Computed values

crystal, symmetry, case, functional, remark, energy of formation [eV/atom]
SmIr3B, "Pm-3m, cubic", -, DFT-r2SCAN, doubtful: it includes the strain energy of another functional's geometry, -0.46
Ba2Cu2Cd2S5, "C2/m, monoclinic", -, DFT-PBEsol, -, -1.09
NiAgCu2In2, P3m1, -, DFT-r2SCAN, -, 0.01
PbSnTe2, "P-1, triclinic", P-1 order, WC, doubtful: it includes the strain energy of another functional's geometry, -0.36
CaY3Al8, "R3m, rhombohedral", -, r2SCAN+rVV10, doubtful: it includes the strain energy of another functional's geometry, -0.53
Ba4ZnO5, I4, -, DFT-PBEsol, -, -2.19
Co3Pt, P-6m2, -, BEEF-vdW, -, 0.03
In2SSe2, "P-3m1, trigonal", -, RPA@r2SCAN, -, -0.66
Ni2CoCuSn4, "P-3m1, trigonal", -, DFT-HSE06, -, -0.06
HfZrW2Si4, "Pmmm, orthorhombic", -, OFR2, doubtful: it includes the strain energy of another functional's geometry, -0.10
ZnTiBr6, "Fm-3m, cubic", -, vdW-DF, -, -1.08
Pd6AuLi, "P4/mmm, tetragonal", -, PET-MAD-S 1.6 (machine-learned potential), -, -0.15
Cd4S3Se, "Pmm2, orthorhombic", -, PET-OMat-S (machine-learned potential), doubtful: it includes the strain energy of another functional's geometry, -0.39
SrCu2PbSb2, P-3m1, -, DFT-r2SCAN, -, -0.39
In3NbO7, "C222_1, orthorhombic", -, DFT-HSE06, doubtful: it includes the strain energy of another functional's geometry, -1.94
NiGeO2, P1, -, DFT-PBEsol, -, -1.02
Re4Fe2PtPd3, P4mm, -, r2SCAN-L, doubtful: it includes the strain energy of another functional's geometry, 0.31
Mg3SSe2, P3m1, -, DFT-PBEsol, -, -1.28
MnIn2, "P4/mmm, tetragonal", -, RPA@PBEsol, doubtful: it includes the strain energy of another functional's geometry, 0.06
SrCuAsF, P4/nmm, -, DFT-PBEsol, -, -1.78
Nb2MoNi, "Fm-3m, cubic", -, DFT-HSE06, "doubtful: a missing or small moment may come from starting with too little spin, or none", 0.01
Mg3Cu3P4, "P-43m, cubic", -, MACE-MPA-0 (machine-learned potential), -, -0.24
Ga5Sb2AsTe3, Pmm2, -, r2SCAN+SOC, doubtful: it includes the strain energy of another functional's geometry, -0.33
Ba2SbTaO6, "C2/m, monoclinic", -, SevenNet-0 (machine-learned potential), -, -2.56
VRuCo2, P4/mmm, -, AM05, -, -0.15
InGaSc5Sb7, R3m, -, DFT-PBEsol, -, -0.28
AgNa4Cl5, "Immm, orthorhombic", -, PET-OMAD-S+D3(BJ) (machine-learned potential), -, -1.64
Si4H8N2S2, "C2/c, monoclinic", -, DFT (LDA), doubtful: it includes the strain energy of another functional's geometry, -0.28
NiPdAu7, "P-31m, trigonal", -, PET-OMat-S (machine-learned potential), -, 0.00
In7NP6, "R3m, rhombohedral", -, DFT-PBEsol, -, -0.10
LiLuRhSb, F-43m, -, BLYP, -, -0.76
K2NiCoH6, "P-3m1, trigonal", -, DFT-PBEsol, -, -0.23